crystal, symmetry, method, remark, ΔE_mix vs. P6/mmm MgPt2Zn3 and P6/mmm MgCu2Zn3 [meV atom⁻¹]
Zn3PtCuMg, Amm2, WC, doubtful: it includes the strain energy of another functional's geometry, -23.63